According to DFT (PBEsol), a (112̄0)-oriented surface of CuSr₂Ba in R3̄m (8.7 Å thick film) has a γ_surf of 0.5 J/m^2. At the DFT-LDA level, a (112̄0)-oriented surface of ScNa₂O₆I in R3̄ (11.0 Å thick film) (remark: doubtful: it includes the strain energy of another functional's geometry) shows a γ_surf of 1.5 J/m^2. According to r2SCAN meta-GGA, a (100)-oriented surface of Pd₂BaP₄ in I4/mmm (3.4 Å thick film) has a γ_surf of 0.8 J/m^2. According to HSE06 hybrid DFT, a (110)-oriented surface of AlRh₂Ta in P4/mmm (10.2 Å thick film) (remark: doubtful: it includes the strain energy of another functional's geometry) has a γ_surf of 2.6 J/m^2. According to MACE-MPA-0 (machine-learned potential), a (100)-oriented surface of IrLa₃ in Pnma (3.7 Å thick film) has a γ_surf of 0.8 J/m^2. According to TM, the (110) surface of Y2Pd2Cu3 in C2/m (7.7 Å film) (remark: doubtful: it includes the strain energy of another functional's geometry) has a γ_surf of 1.8 J/m^2. At the AM05 level, the (001) surface of ZnTa2O6 in P42/mnm (18.3 Å film) shows a γ_surf of 2.0 J/m^2. According to optB86b-vdW, a (100)-oriented surface of PtIr₂ in I4/mmm (9.6 Å thick film) (remark: doubtful: it includes the strain energy of another functional's geometry) has a γ_surf of 3.0 J/m^2. At the optB88-vdW level, a (010)-oriented surface of SnLiBr₃ in P2₁/m (8.6 Å thick film) (remark: doubtful: it includes the strain energy of another functional's geometry) shows a γ_surf of 0.2 J/m^2. At the HSE06 hybrid DFT level, a (110)-oriented surface of ordered Mg₀.₅Zn₀.₅Sc in P4/mmm (4.7 Å thick film) (remark: doubtful: it includes the strain energy of another functional's geometry) shows a γ_surf of 1.2 J/m^2. According to DFT (PBEsol), a (100)-oriented surface of Al₂Ag₄La in I4/mmm (7.0 Å thick film) has a γ_surf of 1.2 J/m^2. According to DFT (PBEsol), a (112̄0)-oriented surface of ordered Ba₀.₇₅Ca₀.₂₅ in P6̄m2 (4.2 Å thick film) (remark: doubtful: a label or description may not fit the structure that was computed) has a γ_surf of 0.4 J/m^2. According to DFT (PBEsol), the (100) surface of GaI2 in C2 (16.5 Å film) has a γ_surf of 0.1 J/m^2. According to PET-OMat-S (machine-learned potential), a (101)-oriented surface of GaTi₅Sb₂ in I4/mcm (11.5 Å thick film) has a γ_surf of 1.4 J/m^2. According to rev-vdW-DF2, the (010) surface of Sr5Ca in Pmmn (18.7 Å film) (remark: doubtful: it includes the strain energy of another functional's geometry) has a γ_surf of 0.5 J/m^2. At the HSE06 hybrid DFT level, a (101̄0)-oriented surface of Ga₃CoLa₃Ge₂ in P6̄2m (18.6 Å thick film) (remark: doubtful: it includes the strain energy of another functional's geometry) shows a γ_surf of 1.0 J/m^2. According to DFT (PBEsol), the (100) surface of ZrPd2Cu in Pmmn (9.1 Å film) has a γ_surf of 1.8 J/m^2. According to DFT (PBEsol), a (100)-oriented surface of Ir₂Ti in Cmmm (5.8 Å thick film) has a γ_surf of 3.3 J/m^2. At the r2SCAN meta-GGA level, the (001) surface of TaTi4C5 in I4/m (8.7 Å film) shows a γ_surf of 1.8 J/m^2. At the DFT (PBEsol) level, a (100)-oriented surface of Zn₂Pt₂Ba in I4/mmm (10.8 Å thick film) shows a γ_surf of 1.0 J/m^2. At the r2SCAN+rVV10 level, a (101̄1)-oriented surface of CrV₄ in R3̄m (10.3 Å thick film) shows a γ_surf of 3.4 J/m^2. According to DFT (PBEsol), a (111)-oriented surface of In₂Y₆C in Fm3̄m (11.2 Å thick film) has a γ_surf of 1.1 J/m^2. According to PET-OMAD-S+D3(BJ) (machine-learned potential), a (010)-oriented surface of AlLiSe₂ in Pna2₁ (16.5 Å thick film) has a γ_surf of 0.7 J/m^2. According to DFT (PBEsol), a (010)-oriented surface of ZnRu₆V₅ in Cmmm (12.6 Å thick film) has a γ_surf of 3.0 J/m^2.